anti-ThCr2Si2-type La2BiO2, substitutional beryllium impurity at the bismuth site, 1-in-5 replacement by DFT (PBEsol) -> density of electronic states g(E) within roughly 0.4 eV on either side of the Fermi level 0.216 states/eV per atom